DFT-r2SCAN gives LaPd$_{5}$Al$_{2}$ in I4/mmm, tetragonal a shear modulus G of 47 GPa and a modulus of elasticity of 126 GPa.